Y_Hf–V_O pair at the 180° domain wall lying in the (010) plane of the polar o-phase (Pca2₁) of HfO$_{2}$, unreversed tetragonal mode, in-register polar layers, q = +1, pair at nonpolar parent positions (0, 0, 0) and (-0.25, -0.25, -0.25), O site (CN = 3), A$_{DW}$ = 53 Å² per pair by LDA on r²SCAN+rVV10 geometries (remark: not checked against measurements; uncorrected for its images' field, which can attract the wall; the defect changes its form as the wall passes) => size of its energy difference between the two domains 0.101 eV
N substituting for O at the 180° domain wall on (100) in ferroelectric orthorhombic (Pca2_1) Hf$_{0.5}$Zr$_{0.5}$O$_{2}$, with the tetragonal pattern reversed and the polar layers in register, cations ordered in planes that alternate along c, charge -1, defect at (0.25, 0.25, 0.25) of the non-polar parent's cell, 4-fold O site, one defect per 51 Å² of wall by r²SCAN+rVV10 (remark: not checked against measurements; uncorrected for its images' field, which can attract the wall) => size of its energy difference between the two domains 0.004 eV
O-site vacancy at the (010)-plane 180° domain wall in Pca2₁ orthorhombic HfO$_{2}$, same tetragonal distortion in both domains, no polar-layer offset, q = +1, defect at nonpolar parent coordinates (0.25, 0.75, 0.25), 3-coordinate O site, 53 Å² of DW per defect by LDA on r²SCAN+rVV10 geometries (remark: not checked against measurements; uncorrected for its images' field, which can attract the wall) => size of its energy difference between the two domains 0.005 eV
Si substituting for Zr at the 180° domain wall on (010) in ferroelectric orthorhombic (Pca2_1) ZrO$_{2}$, tetragonal mode preserved across the wall, polar layers in registry, charge state 0, defect at (0, 0, 0) in the nonpolar parent cell, one defect per 54 Å² of wall by r²SCAN+rVV10 (remark: not checked against measurements; the defect partly reverses its neighbours) => size of its energy difference between the two domains 0.000 eV
La_Zr–V_O pair at the 180° domain wall lying in the (100) plane of the polar o-phase (Pca2₁) of ZrO$_{2}$, with the tetragonal pattern reversed and the polar layers in register, charge +1, defect at (0, 0, 0) and (0.25, -0.25, 0.25) of the non-polar parent's cell, 3-fold O site, one defect per 51 Å² of wall by LDA on r²SCAN+rVV10 geometries (remark: not checked against measurements; uncorrected for its images' field, which can attract the wall) => size of its energy difference between the two domains 0.005 eV
O-site vacancy at the (100)-plane 180° domain wall in Pca2₁ orthorhombic Hf$_{0.5}$Zr$_{0.5}$O$_{2}$, with the tetragonal pattern reversed and the polar layers in register, cations ordered in planes that alternate along c, charge +2, defect at (0.25, 0.25, 0.25) of the non-polar parent's cell, 4-fold O site, one defect per 51 Å² of wall by r²SCAN+rVV10 (remark: not checked against measurements; uncorrected for its images' field, which can attract the wall) => size of its energy difference between the two domains 0.061 eV
Al in place of Hf at the head-to-tail 90° domain wall on (011) in polar orthorhombic (Pca21) HfO2, a twin that exchanges b and c, by the operation (a,c,b), charge -1, defect at (0.5, 0.5, 0) of the non-polar parent's cell, one defect per 74 Å² of wall by r²SCAN+rVV10 (remark: not checked against measurements; the two domains differ here, though by symmetry they shouldn't; the periodic cell distorts the wall's potential step; uncorrected for its images' field, which can attract the wall) => size of its energy difference between the two domains 0.034 eV
La_Hf–V_O pair at the 180° domain wall lying in the (010) plane of the polar o-phase (Pca2₁) of Hf$_{0.5}$Zr$_{0.5}$O$_{2}$, wall retaining the tetragonal pattern and polar-layer alignment, layer-by-layer cation order along [001], q = +1, defect at reduced coordinates (0, 0, 0) and (-0.25, -0.25, -0.25) of the nonpolar parent structure, 3-fold oxygen site, 53 Å² of wall per defect by r²SCAN+rVV10 (remark: not checked against measurements; the defect's form is only metastable; uncorrected for its images' field, which can attract the wall; the defect changes its form as the wall passes) => size of its energy difference between the two domains 0.319 eV
Gd in place of Hf at the 180° domain wall on (010) in polar orthorhombic (Pca21) Hf0.5Zr0.5O2, with the tetragonal pattern kept and the polar layers in register, cations ordered in planes that alternate along c, charge -1, defect at (0, 0, 0) of the non-polar parent's cell, one defect per 53 Å² of wall by PBEsol on r²SCAN+rVV10 geometries (remark: not checked against measurements; uncorrected for its images' field, which can attract the wall) => size of its energy difference between the two domains 0.000 eV
N substituting for O at the 180° domain wall on (010) in ferroelectric orthorhombic (Pca2_1) HfO$_{2}$, same tetragonal distortion in both domains, no polar-layer offset, q = -1, defect at nonpolar parent coordinates (0.25, 0.75, 0.25), 3-coordinate O site, 53 Å² of DW per defect by LDA on r²SCAN+rVV10 geometries (remark: not checked against measurements; uncorrected for its images' field, which can attract the wall) => size of its energy difference between the two domains 0.000 eV
La in place of Hf paired with a vacancy of O at the 180° domain wall on (010) in polar orthorhombic (Pca21) HfO2, with the tetragonal pattern kept and the polar layers in register, charge +1, defect at (0, 0, 0) and (-0.25, -0.25, -0.25) of the non-polar parent's cell, 3-fold O site, one defect per 53 Å² of wall by r²SCAN on r²SCAN+rVV10 geometries (remark: not checked against measurements; the defect's form is only metastable; uncorrected for its images' field, which can attract the wall; the defect changes its form as the wall passes) => size of its energy difference between the two domains 0.297 eV
Al_Hf–V_O pair at the 180° domain wall lying in the (110) plane of the polar o-phase (Pca2₁) of Hf$_{0.5}$Zr$_{0.5}$O$_{2}$, tetragonal displacement pattern reversed, zero shift between polar layers, layered cation ordering alternating along the c axis, defect pair with q = +1 at (0, 0, 0) and (0.25, -0.25, -0.25) in nonpolar parent coordinates, O site of coordination number 3, areal pair density 1/(74 Å²) on the wall by HSE06 on r²SCAN+rVV10 geometries (remark: not checked against measurements; uncorrected for its images' field, which can attract the wall; the defect changes its form as the wall passes) => size of its energy difference between the two domains 0.624 eV